Computed values

| Formula | System | Method | Remark | Coverage-induced shift of the transition-state energy from its clean-surface value, both relative to the gas phase [eV] |
|---|---|---|---|---|
| reaction CH3OH* + Cl* → CH3O* + HCl* on Rh(111) precovered with 6.0 Cl per nm² | 1.01 nm² cell | rev-vdW-DF2 | this method missed its lab check on clean surfaces' barriers; the clean surface's value is doubtful | 0.58 |
| MoF6* dissociation to MoF5* + F* on Zn/Mo(110) with 14.3 Zn atoms/nm² | 1.12 nm² cell | optB88-vdW//rev-vdW-DF2 | the same calculation in rev-vdW-DF2 missed its lab check on clean surfaces' barriers; DFT didn't follow the whole path; the clean surface's value is doubtful; it binds differently on the clean surface | 1.18 |
| reaction C2H2* → 2 CH* on Ir(111) precovered with 7.8 CH per nm² | 1.03 nm² cell | optB88-vdW//rev-vdW-DF2 | the same calculation in rev-vdW-DF2 missed its lab check on clean surfaces' barriers; the barrier may be too high, as the path starts above the reactants' lowest state; the clean surface's value is doubtful | 1.40 |
| reaction NH3* → NH2* + H* on Ru(0001) precovered with 1.3 dmpd per nm² | 1.59 nm² cell, dmpd: 2,4-dimethylpentadienyl | rev-vdW-DF2 | this method missed its lab check on clean surfaces' barriers; the clean surface's cell may differ in width | 0.19 |
| dissociation of MoO2Cl2* into MoOCl2* and O* on the Si-terminated (112) surface of tetragonal MoSi2 precovered with 16.9 Si/nm² | 1.24 nm² cell | RPBE//rev-vdW-DF2 | the layer has a lower arrangement that the search missed; the saddle has no imaginary mode on a rigid slab; the surface itself rearranges; counts from the reactant's rearranged layer; the top may be too high, as its layer is in a higher form than the reactant's; the clean surface was searched harder than the layer; the saddle is mainly another motion than the bond's breaking; further bonds break past the saddle | 0.43 |